a-Ta2O5 with OH coverage of 4.7 nm⁻², surface O atom (bonded to 2 Ta; 2.0 Å below the adsorbate-free surface's top heavy atom) beside the adsorbed product of the step O-H* + O-AlMe2* → (O)2AlMe* + CH4 (earlier: AlMe3 monomer binds at O-H and loses Me as CH4), surface concentration Γ = 0.79 nm⁻²
functional: r2SCAN+rVV10
remark: one small patch, and a learned potential made the glass; the surface is metastable, as it has a lower form; the product may have lower forms
bond length O-Ta: 1.92 Å